1. NbCo2B2 [Cmc21], (010) surface, 9.5 Å film: SevenNet-l3i5 (machine-learned potential) surface formation energy 2.77 J m⁻²